Simulation summary

Y2RuAg (space group No. 123) was studied in r2SCAN meta-GGA, where its heat of formation equals -0.31 eV/atom. C10H10F2S2 (space group No. 2) was studied in r2SCAN+rVV10, where its heat of formation equals -0.21 eV/atom. AgSe2 (space group No. 58) was studied in r2SCAN meta-GGA, where its heat of formation equals -0.09 eV/atom. Within r2SCAN+U, Pu4ZrO10 (space group No. 166) is found to have a heat of formation of -3.63 eV/atom. Zr3Pd3Al2 (space group No. 193) was studied in r2SCAN meta-GGA, where its heat of formation equals -0.74 eV/atom. Na2MnUSe4 (space group No. 10) was studied in r2SCAN meta-GGA, where its heat of formation equals -1.39 eV/atom. Within r2SCAN+rVV10, UH4C8O6 (space group No. 2) is found to have a heat of formation of -0.98 eV/atom. Within r2SCAN meta-GGA, Y6InP2S3 (space group C2/m) is found to have a heat of formation of -1.83 eV/atom.